Simulation summary

According to PET-OMat-S (machine-learned potential), Hf3Pd [P4/mmm, #123] (remark: without LO-TO splitting) has an ω_max(Γ) of 147 1/cm.
At the HSE06 level, InGaAsP [I212121] shows a calculated band gap E_g of 1.3 eV.
According to LDA, RhNiSi4 [R-3m, #166] has a ΔE_f of -0.5 eV/atom.
According to HSE06+BSE, Na2TlInBr4 [P2/m] (+3% uniaxial strain along [100]) has a 589 nm refractive index with excitonic contributions included of 2.300.
According to MACE-MPA-0 (machine-learned potential), Ta3Mo4 [R3m, #160] (remark: without LO-TO splitting) has an ω_max(Γ) of 225 1/cm.
According to PBEsol, K2Be2PAs [P-6m2] (remark: doubtful) has a relative permittivity ε_r (electronic contribution, averaged over directions) of 6.747 and a n_∞ (orientational average) of 2.597.
According to r2SCAN+D3(BJ), Ag3Cu [Pm-3m, #221] has a D(E) averaged from about 0.2 eV below to about 0.2 eV above E_F of 0.253 states/eV per atom.
According to PBEsol, Nb2MoAl [Ama2, #40] has a ΔE_f of -0.2 eV/atom.
According to LDA, LiLuC2O6 [R-3, #148] (+1.6% uniaxial strain along [0001]) has a calculated minimum direct band gap of 4.886 eV.
According to MACE-MPA-0 (machine-learned potential), SrNi2Si2N [I4/mmm, #139] (+3% uniaxial strain along [100]) has an energy relative to the unstrained structure of 4.542 meV atom⁻¹ and a uniaxial stress (tension positive) of 3.319 GPa.
At the PBEsol level, LiCd2AlO4 [I-42m] shows a cell volume per atom of 13 Å³ per atom.
According to HSE06, CdTlCl [P4/nmm, #129] has a D(E) averaged from about 0.4 eV below to about 0.4 eV above E_F of 0.110 states/eV per atom.
According to HSE06, CuAgHgGeS4 [I-4] has a ΔE_f of -0.4 eV/atom.
According to PET-MAD-S 1.6 (machine-learned potential), RbCsPtC2 [P3m1, #156] has a lowest optical phonon frequency at Γ (imaginary shown as negative) of 38.37 1/cm.
At the PBEsol level, TiVNi [I4mm] shows a Debye temperature from elastic constants of 372.1 K.
At the optB88-vdW level, YScO3 (yttrium scandate) [Imma, #74] (remark: doubtful: it includes the strain energy of another functional's geometry) shows a ΔE_f of -3.8 eV/atom.